| formula | case | functional | remark | nonlocal dispersion contribution to the adsorption energy [eV] |
|---|---|---|---|---|
| OH adsorbed on AlN(0001), with OH on three in four of the top Al atoms and H2O on the rest | coverage 1.00 per nm², reacted: OH2 (with H from the surface, unbound) | r2SCAN+rVV10 | the slab has an unscreened polarization field; the surface is metastable, as it has a lower form | -0.10 |